First-principles data

| Compound | Case | Theory | Remark | Si-N bond length of the newly formed bond in the product [Å] |
|---|---|---|---|---|
| α-cristobalite SiO<sub>2</sub>(101) slab bearing 4.9 NH<sub>2</sub> groups per square nanometer of surface | reaction N-H* + SiMe3(NMe2) → N-SiMe3* + HNMe2 (first ligand exchange), 1.63 nm² supercell | r2SCAN+rVV10 | the surface is metastable, as it has a lower form | 1.74 |